Calculated properties

- wurtzite gallium nitride (#186), defect pair of a lithium dopant on a gallium site and a magnesium dopant on a gallium site, M_tot = 1 μ_B at q = -2, M_tot = 0 μ_B at q = -3: HSE06 hybrid DFT (remark: the pair isn't bound at some charges; such values missed their lab check) full width at half maximum of the emission band at 0 K for hole capture at charge -3 0.40 eV
- wurtzite aluminum nitride, interstitial aluminum, M_tot = 1 μ_B at q = +2, M_tot = 0 μ_B at q = +1: r2SCAN meta-GGA (remark: one charge is never the lowest (negative U); such values missed their lab check) free-to-bound emission linewidth at 0 K (electron capture in charge state +2) 0.44 eV, full width at half maximum of the emission band at 0 K for hole capture at charge +1 0.50 eV
- silicon-I, defect pair of carbon on a lattice site and tellurium on a lattice site, M_tot = 1 μ_B at q = +1, M_tot = 0 μ_B at q = 0: HSE06 hybrid DFT (remark: such values missed their lab check) free-to-bound emission linewidth at 0 K (electron capture in charge state +1) 0.15 eV, full width at half maximum of the emission band at 0 K for hole capture at charge 0 0.15 eV
- zinc-blende gallium arsenide, tantalum dopant on a gallium site, M_tot = 1 μ_B at q = +1, M_tot = 2 μ_B at q = 0: HSE06 hybrid DFT (remark: such values missed their lab check) free-to-bound emission linewidth at 0 K (electron capture in charge state +1) 0.11 eV, full width at half maximum of the emission band at 0 K for hole capture at charge 0 0.11 eV
- 3C-silicon carbide (#216), cobalt dopant on a silicon site, M_tot = 4 μ_B at q = -1, M_tot = 3 μ_B at q = -2: r2SCAN meta-GGA (remark: the spin is unsure; such values missed their lab check) full width at half maximum of the emission band at 0 K for hole capture at charge -2 0.33 eV
- beta-silicon nitride (#176), defect pair of antisite silicon on the nitrogen sublattice and interstitial hydrogen, N site with 3 Si ligands, mean bond length 1.74 Å, net spin moment 1 μB when the charge is +1 and 0 μB when it is 0: HISS (remark: one charge is never the lowest (negative U); such values missed their lab check) free-to-bound emission linewidth at 0 K (electron capture in charge state +1) 0.61 eV
- α-aluminum oxide (#167), defect pair of a carbon dopant on an oxygen site and an oxygen vacancy, M_tot = 1 μ_B at q = -1, M_tot = 0 μ_B at q = -2, metastable state at q = -1: r2SCAN meta-GGA (remark: such values missed their lab check) free-to-bound emission linewidth at 0 K (electron capture in charge state -1) 0.73 eV, full width at half maximum of the emission band at 0 K for hole capture at charge -2 0.69 eV